| crystal | symmetry | case | functional | result |
|---|---|---|---|---|
| MgCd2HgSe4 | Amm2 | - | DFT (PBE) | hole eff. mass (directional harmonic avg.) 0.132 m_e; shear modulus (VRH average) 14.79 GPa; modulus of elasticity (Hill average) 39.93 GPa |
| Ge5Si11 | Pm | +1% biaxial strain in the (010) plane | DFT (r2SCAN) | E_strain 2.727 meV atom⁻¹; avg. in-plane stress (+ = tension) 2.103 GPa |